Formula	Space group	System	Method	Result
ScZn3As3	#186	-	r2SCAN	ΔEf -0.58 eV atom⁻¹
Ta3W	#71	(114) slab	r2SCAN	E_surf 3.14 J/m²
Sc2SiSe	#63	(010) slab	r2SCAN	workfunction 3.50 eV
LiMgB15C3N12	P-3	-	r2SCAN	ΔEf -1.05 eV atom⁻¹
Sr2La6O9	#166	-	r2SCAN	calculated density 5.95 g/cm3; E_hull (compound itself excluded from the hull) 95 meV/atom; E_coh 6.26 eV atom⁻¹; density of states at the Fermi level 0.21 per eV per atom
LiPt2Be	#225	-	PBEsol	ΔEf -0.68 eV atom⁻¹
PbGe51	#146	-	r²SCANh	calculated density 5.45 g/cm3; E_hull (compound itself excluded from the hull) 116 meV/atom
Y3Zr2PbSn2	#63	-	r2SCAN	magnetic moment per atom 0.00 μB per atom
CaMo6O12	I4/m	-	HSE06	calculated E_gap 1.57 eV
Mn4NiSn4	#124	-	r2SCAN	maximum atomic magnetic moment μ_max 3.77 Bohr magnetons; saturation magnetisation μ_0M_s 0.00 T; absolute spin polarisation at the Fermi level 0.00 %; min(E_non-FM) − EFM -27 meV per magnetic atom
Li6WN4	P42/nmc	(101) surface	r2SCAN	E_surf 0.95 J/m²
Bi3SbS6	#11	-	r²SCAN+rVV10	shear modulus of elasticity 19 GPa; elastic modulus 48 GPa